Formula; Symmetry; Case; Theory; Remark; Result; observed
Cu2GeO3; Cc; -; SevenNet-l3i5 (machine-learned potential); doubtful: it relaxed to a cell whose proportions differ from the given one's by over 8%; E_f -0.89 eV/atom; -
hexagonal BiSF; P6₃mc, no. 186; -; DFT-LDA; -; atomic volume 20.7 A^3/atom; -
AgCdHgBSe4; I-4; +3% uniaxial strain along [100]; HSE06 hybrid DFT; -; calculated bandgap energy 0.82 eV; -
orthorhombic Ba₃Fe₂CuO₈; Pmmm, no. 47; -; MS0; -; magnetization M 0.58 Bohr magnetons per atom; -
Na2H4BO4Cl; P4/nmm; -; DD-r2SCANH; -; calculated minimum direct band gap 9.334 eV; -
cubic Rh; Fm3̄m, no. 225; +2% isotropic strain within the (110) plane; GFN1-xTB (tight binding); -; "energy relative to the unstrained structure 12.78 meV/atom; mean in-plane stress σ_∥ (positive = tensile) 5.983 GPa"; -
triclinic CsNbI₅Cl; P1, no. 1; keeping the RbNbI₅Cl lattice; HSE06 hybrid DFT; -; calculated minimum direct band gap 1.339 eV; -
ZrNbCAs; P-3m1; +2.4% biaxial strain in the (10-10) plane, other dimensions held; PET-OMAD-S (machine-learned potential); -; "energy relative to the unstrained structure 22.48 meV/atom; mean in-plane stress σ_∥ (positive = tensile) 9.379 GPa"; -
tetragonal Pu₂SOF₂; P4̄m2, no. 115; P4̄m2 atomic arrangement with 100% mixed pairs; DFT (PBEsol); -; atomic volume 16.6 A^3/atom; -
cubic Sc₄SnTe₃; Pm3̄m, no. 221; keeping the Sc₄GeTe₃ lattice; r2SCAN meta-GGA; -; "Voigt-Reuss-Hill Poisson ratio ν_VRH 0.276; longitudinal acoustic velocity (polycrystalline average) 4.899 km s⁻¹; S-wave velocity of the polycrystalline material 2.726 km s⁻¹; Debye characteristic temperature from elastic data 311.6 K"; -
monoclinic Hf₂PtNiSi₄; Pm, no. 6; -; PET-OMat-S (machine-learned potential); -; atomic volume 15.0 A^3/atom; -
IrPt8; I4/mmm; -; AM05; -; density of electronic states g(E) within roughly 0.2 eV on either side of the Fermi level 1.772 states/eV per atom; -
L10 NbIr; -; +2% strain applied along the [001] axis; DFT (PBEsol); doubtful; energy relative to the unstrained structure 5.597 meV/atom; -
tetragonal Ti₅Co₄Ag; P4/mmm, no. 123; -; DFT (PBEsol); -; atomic volume 13.5 A^3/atom; -
CrPt6Sn; P4/mmm; -; DFT (PBEsol); -; atomic volume 15.2 A^3/atom; -
monoclinic BiSb₃S₂Se₂Te₂; Pm, no. 6; -3.6% strain applied along the [100] axis; rev-vdW-DF2; -; atomic volume 28.7 A^3/atom; -
rhombohedral ZnS₂C₂Se₆F₆; R3̄, no. 148; at p = 8 GPa; r2SCAN-L; -; density of electronic states g(E) within roughly 0.4 eV on either side of the Fermi level 0.119 states/eV per atom; -
rhombohedral Zr₃In₂; R3̄m, no. 166; -; PET-OMat-S (machine-learned potential); -; atomic volume 22.7 A^3/atom; -
monoclinic Hf₂Ti₆SiGe₃; C2, no. 5; -; r2SCAN meta-GGA; -; E_f -0.65 eV/atom; -
monoclinic BeCd₃Zn₆S₁₀; Pm, no. 6; -; r2SCAN meta-GGA; -; atomic volume 20.6 A^3/atom; -
trigonal ScBiH₂ClI₃; P3m1, no. 156; -; MACE-MPA-0+D3(BJ) (machine-learned potential); -; atomic volume 23.1 A^3/atom; -
MgCuSTe; P4/mmm; -; vdW-DF-cx; -; "density of electronic states g(E) within roughly 0.2 eV on either side of the Fermi level 0.425 states/eV per atom; Fermi-surface average of v_F 4.980 10⁵ m/s"; -
cubic Ar; Im3̄m, no. 229; at p = 2 GPa; HLE17; -; calculated minimum direct band gap 11.20 eV; Ar (solid, Fm-3m) at ambient pressure: band gap 14.17 eV (exciton absorption spectrum)
rhombohedral Sc₄InAl₂N₇; R3̄m, no. 166; at p = 1.5 GPa; HSE06 hybrid DFT; -; calculated bandgap energy 1.80 eV; -
SeF6; Im-3m; at 6 GPa; GW (G0W0 from HSE06); -; calculated minimum direct band gap 10.61 eV; -
monoclinic Ge₄SeTe₃; Pm, no. 6; at p = 2 GPa; HSE06 hybrid DFT; -; calculated minimum direct band gap 0.549 eV; -
orthorhombic Li₂Ba₂AsBi; Amm2, no. 38; -; vdW-DF-C09; doubtful: it includes the strain energy of another functional's geometry; E_f -1.01 eV/atom; -
monoclinic AlSBr; P2₁/m, no. 11; -; evGW0@PBEsol; -; calculated bandgap energy 5.63 eV; -
trigonal Pt₂Mg₃; P3̄m1, no. 164; -; AM05; without LO-TO splitting; highest phonon wavenumber at q = 0 (without LO–TO splitting) 323 cm-1; -
rhombohedral Hf₂Nb₂Ge₃; R3̄m, no. 166; -; DFT (PBEsol); -; density of electronic states g(E) within roughly 0.2 eV on either side of the Fermi level 0.371 states/eV per atom; -
Pb5S3SeTe; R3m; -; SevenNet-l3i5 (machine-learned potential); -; bulk elastic modulus 47 GPa; -
orthorhombic Ta₆MoW₄Ru; Imm2, no. 44; -; HISS; -; calculated bandgap energy 0.00 eV; -